Simulation summary

SiMe3Cl adsorbed on hydroxylated α-Al2O3(1-102), with 4.1 terminal OH and 4.1 bridging OH per nm², coverage 0.82 per nm², intact | r2SCAN+rVV10 (remark: at best metastable, as a reacted form is lower in r2SCAN+rVV10) | shortest Cl_ads–Al_surf bond distance: 2.65 Å | shortest H-bond distance r(H···Cl), surface O-H donor: 2.41 Å | largest Si-Cl bond length change, adsorbed minus free molecule: 0.042 Å